Computed values

Task: estimate the r2SCAN meta-GGA result for MgPdPt2O6 (Cmmm).
Answer: rms displacement along one axis at 298 K (Mg) 0.091 Å, rms displacement along one axis at 298 K (Pd) 0.055 Å, rms displacement along one axis at 298 K (Pt) 0.050 Å and rms displacement along one axis at 298 K (O) 0.068 Å

Task: estimate the r2SCAN+rVV10 result for CuPt-ordered In2AsP (R3m).
Answer: rms displacement along one axis at 298 K (In) 0.108 Å, rms displacement along one axis at 298 K (As) 0.102 Å and rms displacement along one axis at 298 K (P) 0.098 Å

Q: What does r2SCAN meta-GGA give for Dy4B6O15 (C2/c)?
A: The rms displacement along one axis at 298 K (Dy) is 0.063 Å, the rms displacement along one axis at 298 K (B) is 0.063 Å and the rms displacement along one axis at 298 K (O) is 0.071 Å.

Task: estimate the r2SCAN+U result for GeVO4 (Cmmm).
Answer: rms displacement along one axis at 298 K (Ge) 0.053 Å, rms displacement along one axis at 298 K (V) 0.056 Å and rms displacement along one axis at 298 K (O) 0.064 Å